Computed values

Compound & Space group & Theory & Density of states within about 0.2 eV of the Fermi energy [states/eV per atom] \\
\hline
Fe3CoS2Se2 & Pm & PBE & 0.755 \\